First-principles data

formula	symmetry	theory	result
HgS₄SiSr	Ama2, orthorhombic	r²SCAN	formation enthalpy -1.16 eV per atom
Ba2O(CN2)	R-3m	HSE06+D3	atomic volume 19.7 Å^3/atom
Tl3TaS4	I-43m	r²SCAN	density 6.59 g/cm^3; energy relative to the most stable decomposition products -54 meV/atom; E_coh per atom 4.07 eV per atom
CuIn₂P₅	I4̄, tetragonal	r²SCAN	density 4.42 g/cm^3; energy relative to the most stable decomposition products 80 meV/atom; E_coh per atom 3.39 eV per atom
Th5Sb4	P63/mcm	r2SCAN+rVV10	magnetic moment 0.00 μ_B/atom
AlBa₄Ge₃	Pmm2, orthorhombic	r²SCAN	formation enthalpy -0.61 eV per atom
thallium(I) selenite (Tl₂SeO₃)	Cm, monoclinic	r2SCAN+rVV10	energy relative to the most stable decomposition products 7 meV/atom
I₄PbSn	C2/m, monoclinic	r²SCAN	r2SCAN mean in-plane electron effective mass me* 0.28 mₑ
S₄SbTa₂	R3m, rhombohedral	r2SCAN with spin-orbit coupling	r2SCAN average energy separation of spin-split bands at the Fermi level 69 meV
Be₄NiTi	P6̄m2, hexagonal	r²SCAN	formation enthalpy -0.31 eV per atom
ordered Mg₀.₅Cd₀.₅In₂Se₄	F4̄3m, cubic	the Wannier-Mott model (on r2SCAN's masses and permittivity)	Wannier-Mott exciton radius 47.6 Å; exciton binding energy in the hydrogenic Wannier model 0.020 eV
CdCsP	P6₃/mmc, hexagonal	HSE	magnetic moment 0.00 μ_B/atom